Calculated properties

PtCr2O8 (P-3, no. 147), (0001) face, without spin polarization
functional: r2SCAN+rVV10
surface formation energy: 0.16 J/m²